DFT results

[HSE06] Au3Sn2Ge2 in C2/m, (110) surface, 11.3 Å film: calculated band gap = 0.0 eV
[r²SCAN] Mg-Nb-Ir compound Mg₂NbIr in F-43m, no. 216: calculated band gap = 0.6 eV
[optB86b-vdW] Cu₂SnTe₃ (copper tin telluride) in Cm, no. 8: calculated band gap = 0.0 eV
[HISS] AgBS₂ in P2₁, no. 4: calculated band gap = 2.5 eV